Simulation summary

PBEsol run on YCuSnS3 in Ama2 finished: unit-cell edge length a = 10.09 Å, unit cell dimension b = 12.68 Å, lattice parameter c = 3.880 Å, theoretical density = 4.914 g/cm³, average nearest-neighbor distance ⟨d_NN⟩ = 2.447 Å, mean S NN distance = 2.312 Å
r²SCAN run on Na2LaScSeS3 in Pm, -1% biaxial strain in the (010) plane finished: unit-cell edge length a = 6.951 Å, unit cell dimension b = 4.059 Å, lattice parameter c = 7.020 Å, theoretical density = 3.612 g/cm³, average nearest-neighbor distance ⟨d_NN⟩ = 2.739 Å, minimum distance from Se to its nearest neighbors = 2.780 Å
r²SCAN run on macedonite (PbTiO3), +3% biaxial strain parallel to (110) finished: unit-cell edge length a = 3.901 Å, theoretical density = 7.377 g/cm³, average nearest-neighbor distance ⟨d_NN⟩ = 1.997 Å, minimum distance from Pb to its nearest neighbors = 2.490 Å, distance from lead to the furthest atom in its first coordination sphere = 2.915 Å, strain perpendicular to the (110) plane = -1.344 %; vs experimental value: unstrained PbTiO3 (P4mm): density = 7.78 g/cm³ (ceramic); unstrained PbTiO3 (tetragonal perovskite, P4mm): a = 3.895, c = 4.146 Å (298 K)
r2SCAN+D3(BJ) run on rhombohedral Al2NP in R3m, -1.2% biaxial strain parallel to (0001) finished: unit-cell edge length a = 3.401 Å, lattice parameter c = 17.39 Å, theoretical density = 2.830 g/cm³, average nearest-neighbor distance ⟨d_NN⟩ = 2.011 Å, minimum distance from P to its nearest neighbors = 2.226 Å, distance from phosphorus to the furthest atom in its first coordination sphere = 2.325 Å
r²SCAN run on monoclinic Sc2Te3 in P21/m finished: unit-cell edge length a = 7.263 Å, unit cell dimension b = 4.144 Å, lattice parameter c = 10.46 Å, theoretical density = 5.118 g/cm³, average nearest-neighbor distance ⟨d_NN⟩ = 2.882 Å, β (conventional cell) = 103.0 degrees; vs experimental value: Sc2Te3 (phase not stated): density = 5.29 g/cm³
HSE06 run on MgHgSe2 in I-42d, +1% uniaxial strain along [001] finished: unit-cell edge length a = 6.019 Å, lattice parameter c = 12.31 Å, theoretical density = 5.699 g/cm³, average nearest-neighbor distance ⟨d_NN⟩ = 2.604 Å, minimum distance from Se to its nearest neighbors = 2.580 Å, distance from selenium to the furthest atom in its first coordination sphere = 2.675 Å
HSE06+D3 run on monoclinic ClF in P21/c, under 6 GPa finished: unit-cell edge length a = 5.884 Å, unit cell dimension b = 3.692 Å, lattice parameter c = 5.821 Å, theoretical density = 2.946 g/cm³, average nearest-neighbor distance ⟨d_NN⟩ = 1.626 Å, minimum distance from Cl to its nearest neighbors = 1.626 Å
r²SCAN run on orthorhombic CdBe4S2Se3 in Imm2 finished: unit-cell edge length a = 3.657 Å, unit cell dimension b = 3.657 Å, lattice parameter c = 26.87 Å, theoretical density = 4.155 g/cm³, average nearest-neighbor distance ⟨d_NN⟩ = 2.232 Å
r²SCAN run on monoclinic Nb5Co in P2/m finished: unit-cell edge length a = 4.556 Å, unit cell dimension b = 3.254 Å, lattice parameter c = 7.108 Å, theoretical density = 8.706 g/cm³, average nearest-neighbor distance ⟨d_NN⟩ = 2.717 Å, average distance from Co to its 8 nearest neighbors = 2.748 Å
r²SCAN run on tetragonal YZnSn2 in P4/nmm finished: unit-cell edge length a = 4.336 Å, lattice parameter c = 9.893 Å, theoretical density = 6.995 g/cm³, average nearest-neighbor distance ⟨d_NN⟩ = 2.947 Å, minimum distance from Sn to its nearest neighbors = 2.787 Å, distance from tin to the furthest atom in its first coordination sphere = 3.295 Å
r²SCAN run on hexagonal VB2 finished: unit-cell edge length a = 2.985 Å, lattice parameter c = 3.013 Å, theoretical density = 5.181 g/cm³, average nearest-neighbor distance ⟨d_NN⟩ = 1.912 Å; vs experimental value: a = 2.998, c = 3.056 Å (C32, V-rich), density = 5.1 g/cm³ (hexagonal, X-ray)
r²SCAN run on monoclinic ordered In0.75Al0.25P0.25As0.75 in Cm finished: unit-cell edge length a = 13.95 Å, unit cell dimension b = 4.205 Å, lattice parameter c = 7.277 Å, theoretical density = 4.955 g/cm³, average nearest-neighbor distance ⟨d_NN⟩ = 2.516 Å, β (conventional cell) = 99.87 degrees
r²SCAN run on rhombohedral CsNbO3 in R3m finished: unit-cell edge length a = 5.998 Å, lattice parameter c = 7.407 Å, theoretical density = 5.909 g/cm³, average nearest-neighbor distance ⟨d_NN⟩ = 2.067 Å, average distance from Cs to its 12 nearest neighbors = 3.014 Å
r²SCAN run on Pd3Se2 in R32, at 10 GPa finished: unit-cell edge length a = 6.305 Å, lattice parameter c = 7.588 Å, theoretical density = 9.101 g/cm³, average nearest-neighbor distance ⟨d_NN⟩ = 2.471 Å, minimum distance from Pd to its nearest neighbors = 2.471 Å, distance from palladium to the furthest atom in its first coordination sphere = 2.713 Å
r²SCAN run on monoclinic ordered Al1.5Ga0.5O3 in Pc finished: unit-cell edge length a = 4.845 Å, unit cell dimension b = 4.978 Å, lattice parameter c = 8.585 Å, theoretical density = 4.781 g/cm³, average nearest-neighbor distance ⟨d_NN⟩ = 1.872 Å, β (conventional cell) = 124.2 degrees
HSE06 run on orthorhombic MgCd2S2Se in Imm2 finished: unit-cell edge length a = 4.174 Å, unit cell dimension b = 4.185 Å, lattice parameter c = 17.64 Å, theoretical density = 4.227 g/cm³, average nearest-neighbor distance ⟨d_NN⟩ = 2.527 Å, minimum distance from Cd to its nearest neighbors = 2.549 Å